Calculated properties

silicon carbide [P6<sub>3</sub>mc, #186], He interstitial at the Si core of the vacancy-type Frank partial, 4H, 1/4[0001] Burgers vector, ⟨11-20⟩ line, (0001) fault, lowest core configuration found, one defect per 12.3 Å of dislocation line; HSE06 on r2SCAN geometries (remark: the same calculation in r2SCAN missed its lab check in Si; the clean core has a lower form, which was corrected for); E<sub>b</sub> to the dislocation (q = 0, E<sub>b</sub> > 0 attractive) 1.38 eV